Computed values

compound & symmetry & case & functional & remark & result \\
\hline
(010)-oriented MnOF2 surface & P21/c & t_film = 12.3 Å & DFT-r2SCAN & - & calculated band-gap energy 0.20 eV \\
NaAg3ZrSe2S2 & Cmm2 & - & r2SCAN+rVV10 & - & electron band mass 0.31 m₀ \\
HfTi4N4 & I4/m & (001) surface, 4.2 Å film & DFT-PBEsol & doubtful & electronic density of states near the Fermi level (within about 0.2 eV) 0.479 states/eV per atom \\
HfTe & I41md & - & DFT-r2SCAN & - & volume 23.4 Å³ per atom \\
Ba3Mg6CuAg2In3 & Fmm2 & - & PET-OMAD-S (machine-learned potential) & - & GH 9.19 GPa; polycrystalline Young's modulus (Hill) 25.41 GPa; highest Γ-point phonon frequency of the simulation cell 213.0 cm^-1; Poisson's ratio νH in the Hill approximation 0.382; isotropic aggregate VP 3.151 km/s; polycrystalline shear wave velocity 1.378 km/s \\
ScZr2N3 & P-3m1 & - & DFT-HSE06 & - & calculated band-gap energy 0.00 eV \\
(010)-oriented Hf2CoSn surface & P21/m & t_film = 7.2 Å & DFT-PBEsol & - & electronic density of states near the Fermi level (within about 0.2 eV) 0.760 states/eV per atom \\
AcFBrI & R3m & 2D slab, thickness of 2 layers & HSEsol & - & calculated minimum vertical band gap 4.432 eV; hole eff. mass (directional harmonic avg.) 0.684 m₀ \\
(110)-oriented Rh2NiAl surface & Fm-3m & t_film = 6.2 Å & HISS & doubtful: it includes the strain energy of another functional's geometry & γ_surf 1.81 J/m^2 \\
CuIn & C2/m & Pb on the In site (next to 6 Cu and 6 In), 1 of 15 replaced & DFT-HSE06 & - & ΔE_sub 0.78 eV \\
(11-20)-oriented V4InGaC2 surface & P-6m2 & t_film = 7.4 Å & DFT-HSE06 & - & calculated band-gap energy 0.00 eV \\
In6PAs2Sb3 & P3m1 & - & r2SCAN+rVV10 & - & calculated gap between the highest occupied and lowest unoccupied levels 0.000 eV \\
GaO & P41212 & (001) surface, 9.0 Å film & DFT-PBEsol & - & workfunction 5.28 eV \\
RbVO3 (rubidium metavanadate) & Pbcm & (010) surface plane, t_film = 22.6 Å & mBEEF & - & VBM depth below vacuum 6.63 eV \\
(100)-oriented Cd2ZnSeTe2 surface & I-4m2 & t_film = 6.6 Å & HSEsol & - & VBM depth below vacuum 5.78 eV \\
La4Pt4MgIn & P4/m & - & r2SCAN-L & - & optical reflectivity at a wavelength of 589 nm 43.34 %; n(589 nm) 2.488; optical extinction coefficient at a wavelength of 589 nm 2.323; n(193 nm) 1.077; optical extinction coefficient at a wavelength of 193 nm 2.038 \\
Sr2In3Bi2 & C2/m & - & DFT-PBEsol & - & a-axis lattice constant 11.60 Å; cell parameter along the b axis 5.225 Å; length of lattice vector c 7.433 Å; mass per unit volume 7.151 g/cm3; mean nearest-neighbour distance 3.128 Å; lattice parameter β (conventional cell) 104.8 degrees \\
Hf3Te2 & I4/mmm & - & r2SCAN+D3(BJ) & - & electronic density of states near the Fermi level (within about 0.2 eV) 0.435 states/eV per atom \\
ScSeCl & Pmmn & - & PET-MAD-S 1.6+D3(BJ) (machine-learned potential) & without LO-TO splitting & top zone-centre optical mode 323 cm^-1 \\
Sr2Ni4SnSb3 & P-4m2 & neutral missing Ni atom (site 2 of 3), 30-site supercell, all Δμ = 0 relative to the elemental phases & DFT-PBEsol & - & energy of formation 0.36 eV \\
La2FeAlC & P4/mmm & - & DFT-PBEsol & - & net magnetic moment μ 0.06 μB per atom \\
Sr2CaIn4O9 & R32 & - & DFT-HSE06 & doubtful: the cell and its end members may not have kept one structure & alloy formation enthalpy from the R32 parent compounds Sr3In4O9 and Ca3In4O9 10.06 meV atom⁻¹ \\
Ti3CrN4 & Pmmm & - & DFT-PBEsol & - & a-axis lattice constant 2.961 Å; cell parameter along the b axis 4.183 Å; length of lattice vector c 5.855 Å \\
(11-20)-oriented Co2AgCu surface & R3m & t_film = 7.8 Å & vdW-DF-cx & - & workfunction 4.41 eV \\
BaCuSF (barium copper sulfur fluoride) & P4/nmm & - & MS0 & doubtful: it includes the strain energy of another functional's geometry & formation energy from the elements -2.12 eV atom⁻¹ \\
Ba2TiNbO6 & Fm-3m & Pt on the Ti site, 1 of 4 replaced & DFT-HSE06 & doubtful: it includes the strain energy of another functional's geometry & ΔE_sub 8.16 eV \\
(101)-oriented Ir2Rh surface & P4/mmm & t_film = 10.5 Å & r2SCAN+SOC & doubtful: it includes the strain energy of another functional's geometry & γ_surf 2.77 J/m^2 \\
SrSn5 & Immm & (010) surface, 10.4 Å film & DFT-r2SCAN & - & mean nearest-neighbour distance 3.079 Å; separation of the film's two opposite outermost atomic planes 10.13 Å; shortest interatomic distance 2.967 Å \\
L21 HfPd2Sn & - & - & DFT-PBEsol & - & electronic density of states near the Fermi level (within about 0.2 eV) 0.402 states/eV per atom; average vF 5.278 10⁵ m/s; C11 162.4 GPa; C12 169.5 GPa; C44 71.27 GPa \\
SrMgAg2Zn2 & P-3m1 & - & DFT-r2SCAN & - & a-axis lattice constant 4.541 Å; length of lattice vector c 7.283 Å; mass per unit volume 5.853 g/cm3; mean nearest-neighbour distance 2.814 Å; shortest interatomic distance 2.622 Å \\
WMo3SSe7 & P3m1 & neutral missing Se atom (site 2 of 7), 36 atoms/cell & r2SCAN+rVV10 & - & average outward displacement of the defect's nearest neighbors -0.088 Å; maximum host-atom displacement Δr_max 0.096 Å \\
Ba3SrMg8 & P3m1 & - & DFT-r2SCAN & - & a-axis lattice constant 6.615 Å; length of lattice vector c 10.55 Å \\